MgNbB4 (space group P6/mmm, hexagonal) by r2SCAN => density 4.71 g/cm³, energy above competing phases 31 meV/atom, cohesive energy 5.98 eV/atom, states at Fermi level 0.26 per eV per atom
W2AlB2 (space group P4/mbm, tetragonal) by r2SCAN+rVV10 => density 12.82 g/cm³, energy above competing phases 4 meV/atom, cohesive energy 6.98 eV/atom, states at Fermi level 0.35 per eV per atom
Tl2SeO3 (space group P-3) by r2SCAN+rVV10 => density 7.43 g/cm³, cohesive energy 3.56 eV/atom
CsHf4Zr6As8Te4 (space group P2/m, monoclinic) by r2SCAN => density 7.17 g/cm³, energy above competing phases 34 meV/atom, cohesive energy 5.22 eV/atom, states at Fermi level 0.36 per eV per atom
Ta3V2Ir5Ge5 (space group I-4m2, tetragonal) by r2SCAN => density 12.65 g/cm³, energy above competing phases 11 meV/atom, cohesive energy 6.52 eV/atom
Na2As (space group P-62m, hexagonal) by r2SCAN => density 3.01 g/cm³, energy above competing phases 86 meV/atom, cohesive energy 2.14 eV/atom, states at Fermi level 0.32 per eV per atom
Na2PtIn (space group P63/mmc, hexagonal) by r2SCAN => density 6.60 g/cm³, energy above competing phases 10 meV/atom, cohesive energy 2.93 eV/atom, states at Fermi level 0.39 per eV per atom
baddeleyite-type niobium oxynitride by r2SCAN => density 6.35 g/cm³, energy above competing phases -68 meV/atom, cohesive energy 6.66 eV/atom
CdSc4InO8 (space group F-43m) by r2SCAN => density 4.81 g/cm³, energy above competing phases 127 meV/atom, cohesive energy 6.07 eV/atom, states at Fermi level 0.25 per eV per atom
BaLa2Cu2ZnSb4 (space group I-42d, tetragonal) by r2SCAN+rVV10 => density 7.18 g/cm³, cohesive energy 4.03 eV/atom
Mg2Hf3N4 (space group R-3m, rhombohedral) by r2SCAN => density 9.36 g/cm³, energy above competing phases 102 meV/atom, cohesive energy 6.15 eV/atom, states at Fermi level 0.27 per eV per atom
Li2Zr2Rh2TlSb (space group I-42d, tetragonal) by r2SCAN+rVV10 => density 9.06 g/cm³, energy above competing phases 53 meV/atom, cohesive energy 4.70 eV/atom
AuSbS2 (space group P3121, trigonal) by r2SCAN => density 6.59 g/cm³, energy above competing phases 71 meV/atom, cohesive energy 3.13 eV/atom
CaSnO3 (space group Cmcm) by r2SCAN => density 5.64 g/cm³, energy above competing phases 33 meV/atom, cohesive energy 5.24 eV/atom [measured: CaSnO3 (perovskite type, Pnma): density = 5.572 g/cm³ (X-ray cell volume)]
BeInAsTe (space group P3m1, trigonal) by r2SCAN+rVV10 => density 5.32 g/cm³, cohesive energy 3.40 eV/atom
Al2WCN2 (space group R3m, rhombohedral) by r2SCAN => density 7.28 g/cm³, energy above competing phases 456 meV/atom, cohesive energy 6.08 eV/atom, states at Fermi level 0.16 per eV per atom
AgSi2As3 (space group Cc, monoclinic) by r2SCAN => density 4.84 g/cm³, cohesive energy 3.49 eV/atom
Zn2AsI (space group I-42d, tetragonal) by r2SCAN+rVV10 => density 5.16 g/cm³, energy above competing phases 3 meV/atom, cohesive energy 2.35 eV/atom
C40 tantalum disilicide (space group P6422, hexagonal) by r2SCAN => density 9.11 g/cm³, energy above competing phases -104 meV/atom, cohesive energy 6.22 eV/atom, states at Fermi level 0.31 per eV per atom [measured: density = 9.14 g/cm³ (C40)]
Gd9Ti6TaO28 (space group P1, triclinic) by r2SCAN => density 7.02 g/cm³, energy above competing phases 23 meV/atom, cohesive energy 7.03 eV/atom
ZrNH (space group F-43m, cubic) by r2SCAN => density 5.62 g/cm³, energy above competing phases 29 meV/atom, cohesive energy 5.56 eV/atom
Hf2ReB2 (space group P4/mbm) by r2SCAN => density 14.46 g/cm³, energy above competing phases -34 meV/atom, cohesive energy 7.35 eV/atom, states at Fermi level 0.22 per eV per atom
Y3Be3Al2Si (space group P-62m, hexagonal) by r2SCAN => density 3.70 g/cm³, cohesive energy 4.36 eV/atom, states at Fermi level 0.598 per eV per atom
Pd5Zn5Sb (space group P3m1, trigonal) by r2SCAN+rVV10 => density 9.71 g/cm³, energy above competing phases 33 meV/atom, cohesive energy 3.55 eV/atom, states at Fermi level 0.30 per eV per atom